Simulation summary

[r2SCAN] AuCo2InSn4 in P-3m1: ΔEf = 0.0 eV per atom
[PBEsol+DMFT] Al6Co6Ti in Immm, no. 71, ε_biax = +1% in the (001) plane: largest long-lived d-shell local moment in the paramagnetic state = 0.433 μB, largest instantaneous d-electron local moment = 1.686 μB, quasiparticle mass enhancement = 1.590
[r2SCAN] zirconium silicon sulfide in P4/nmm, no. 129, ε_biax = -3% in the (110) plane: energy difference ΔE with respect to the unstrained lattice = 33.30 meV/atom, ⟨σ∥⟩ (tension positive) = -11.16 GPa
[PBEsol] BeGa2Te4 in I-4, +2% biaxial strain in the (001) plane: energy difference ΔE with respect to the unstrained lattice = 4.163 meV/atom, ⟨σ∥⟩ (tension positive) = 1.244 GPa
[r2SCAN] Bi3PtNi in P2_1/m, no. 11, at 2 GPa: longest Pt–neighbour distance in the first coordination sphere = 3.019 angstrom, volumetric change = -2.799 %
[optPBE-vdW] Ni3Ru3Mo4 in P3m1, no. 156: DOS within ~0.2 eV of EF = 1.240 states/eV per atom
[rVV10] C4H4I2HgN2 in C2/c (remark: without LO-TO splitting): highest phonon wavenumber at q = 0 (without LO–TO splitting) = 3119 cm⁻¹
[HSE06+D3] AlSCl in R3m, no. 160, uniaxially strained by +0.8% along [11-20]: volume = 24 Å³/atom
[PBEsol+DMFT] Co7Hf2 in C2/m, no. 12: calculated electronic band gap = 0.0 eV
[PBEsol] PtRuCaSi2 in I-4m2, no. 119: volume = 17 Å³/atom
[PBEsol] MnMoNb6 in Pmmm, no. 47: DOS within ~0.4 eV of EF = 0.866 states/eV per atom, energy per atom referenced to the I4/mmm atomic arrangement = -2.311 meV/atom
[vdW-DF-cx] Sn2PbCdSe4 in Cmmm: ΔEf = -0.5 eV per atom
[MACE-MPA-0 (machine-learned potential)] ordered Hf0.5Ti0.5Si2 in F222, no. 22, ε_biax = +2.4% in the (001) plane: energy difference ΔE with respect to the unstrained lattice = 15.92 meV/atom, ⟨σ∥⟩ (tension positive) = 6.492 GPa
[r2SCANh] CoCdMgAs2O8 in P1, no. 1, (001) biaxial strain, ε∥ = +1.6%, ε⊥ = 0: largest single-site spin moment (m_max) = 2.739 μB
[MS2] B5PAs2Sb2 in Imm2: ΔEf = 0.1 eV per atom
[BEEF-vdW] Zn2HgPbTe4 in P3m1, no. 156: me* = 0.12 m₀